Calculations on Tutton salt (NH4)2Fe(SO4)2·6H2O with HSE06 hybrid DFT yield a calculated Eg^dir of 4.23 eV. Calculations on C24H23NO5S [P1] with r²SCAN+rVV10 yield a calculated Eg^dir of 2.33 eV. With HSE06 hybrid DFT, we obtain for SnTaNbO6 [Cm] a calculated Eg^dir of 3.61 eV, a calculated band-gap energy (incl. SOC) of 3.10 eV and a calculated spin-orbit-corrected direct band-gap energy of 3.59 eV. Calculations on C4H6CdO6 [P-1] with HSE06 hybrid DFT yield a calculated Eg^dir of 4.31 eV and a calculated band-gap energy (incl. SOC) of 4.31 eV. With HSE06 hybrid DFT, we obtain for KLaTeSe [R3m] a calculated Eg^dir of 2.92 eV, a calculated band-gap energy (incl. SOC) of 2.12 eV and a calculated spin-orbit-corrected direct band-gap energy of 2.77 eV. Calculations on MgCdSn2As4 [I-4] with GW (G0W0 from r²SCAN) yield a calculated Eg^dir of 0.90 eV, a spectral weight of the quasiparticle peak at the VBM of 0.74, a QP weight at the CBM of 0.76, a calculated band-gap energy (incl. SOC) of 0.82 eV and a calculated spin-orbit-corrected direct band-gap energy of 0.82 eV. With HSE06 hybrid DFT, we obtain for Al2SnSe4 [I4/m] a calculated Eg^dir of 1.51 eV, a calculated band-gap energy (incl. SOC) of 1.19 eV and a calculated spin-orbit-corrected direct band-gap energy of 1.47 eV. Calculations on LiGd(CN2)2 [P2_1/m] with HSE06 hybrid DFT yield a calculated Eg^dir of 4.38 eV. With HSE06 hybrid DFT, we obtain for LaBi3O4Br4 [Amm2] a calculated Eg^dir of 3.26 eV, a calculated band-gap energy (incl. SOC) of 2.71 eV and a calculated spin-orbit-corrected direct band-gap energy of 2.81 eV. Calculations on C18H12Br2N2Pd [P-1] with HSE06 hybrid DFT yield a calculated Eg^dir of 2.55 eV and a calculated band-gap energy (incl. SOC) of 2.47 eV. With HSE06 hybrid DFT, we obtain for SrCo2V2O8 [I4_1cd] a calculated Eg^dir of 3.73 eV. With HSE06 hybrid DFT, we obtain for BaNiH6 [R-3m] a calculated Eg^dir of 3.48 eV and a calculated band-gap energy (incl. SOC) of 3.19 eV. With HSE06 hybrid DFT, we obtain for TlPmGeS4 [P21/m] (remark: 4f levels left out) a calculated Eg^dir of 2.98 eV, a calculated band-gap energy (incl. SOC) of 2.82 eV and a calculated spin-orbit-corrected direct band-gap energy of 2.92 eV. With r2SCAN meta-GGA, we obtain for FrScF4 [Cmcm] a calculated Eg^dir of 6.68 eV, a calculated band-gap energy (incl. SOC) of 6.35 eV and a calculated spin-orbit-corrected direct band-gap energy of 6.42 eV. With GW (G0W0 from r²SCAN), we obtain for K2NiF4-type Ca2SiO4 [I4/mmm] a calculated Eg^dir of 8.28 eV, a spectral weight of the quasiparticle peak at the VBM of 0.80 and a QP weight at the CBM of 0.85. With r2SCAN meta-GGA, we obtain for BaMnO2Se [Cmcm] a calculated Eg^dir of 0.71 eV. With HSE06 hybrid DFT, we obtain for TiTa(PO4)3 [R3c] a calculated Eg^dir of 4.76 eV, a calculated band-gap energy (incl. SOC) of 4.74 eV and a calculated spin-orbit-corrected direct band-gap energy of 4.74 eV. With HSE06 hybrid DFT, we obtain for Ca2NpMoO6 [P2_1/c] a calculated Eg^dir of 1.63 eV. With r²SCAN+rVV10, we obtain for Cs2RbKBr4 [P2/m] a calculated Eg^dir of 4.85 eV. Calculations on K3InF7 [Cm] with HSE06 hybrid DFT yield a calculated Eg^dir of 3.44 eV. Calculations on MnF5 [Pbcm] with HSE06 hybrid DFT yield a calculated Eg^dir of 2.28 eV. With HSE06 hybrid DFT, we obtain for CsTlCoCl4 [P2_1/m] a calculated Eg^dir of 4.21 eV and a calculated band-gap energy (incl. SOC) of 4.13 eV. With HSE06 hybrid DFT, we obtain for C7H3NO4Pb [P21/c] a calculated Eg^dir of 3.90 eV, a calculated band-gap energy (incl. SOC) of 3.85 eV and a calculated spin-orbit-corrected direct band-gap energy of 3.85 eV. Calculations on BeAl2S4 [I-42m] with r2SCAN meta-GGA yield a calculated Eg^dir of 3.44 eV. Calculations on Ba2CdO2I2 [C2/m] with HSE06 hybrid DFT yield a calculated Eg^dir of 4.59 eV, a calculated band-gap energy (incl. SOC) of 4.33 eV and a calculated spin-orbit-corrected direct band-gap energy of 4.33 eV. Calculations on Ce2EuSi2S8 [Cc] with HSE06 hybrid DFT yield a calculated Eg^dir of 2.40 eV. Calculations on BiInS [Pnma] with HSE06 hybrid DFT yield a calculated Eg^dir of 1.29 eV, a calculated band-gap energy (incl. SOC) of 0.56 eV and a calculated spin-orbit-corrected direct band-gap energy of 0.71 eV. Calculations on EuBr2 [P-3m1] with HSE06 hybrid DFT yield a calculated Eg^dir of 3.29 eV. Calculations on NaCu2UCl8 [P-1] with HSE06 hybrid DFT yield a calculated Eg^dir of 1.02 eV. With HSE06 hybrid DFT, we obtain for K3CaCe2O6 [C2/m] a calculated Eg^dir of 0.52 eV. With HSE06 hybrid DFT, we obtain for Eu2BiNbO6 [C2/m] a calculated Eg^dir of 1.32 eV. Calculations on BaTiNiAs2 [I-4m2] with HSE06 hybrid DFT yield a calculated Eg^dir of 0.42 eV, a calculated band-gap energy (incl. SOC) of 0.35 eV and a calculated spin-orbit-corrected direct band-gap energy of 0.40 eV.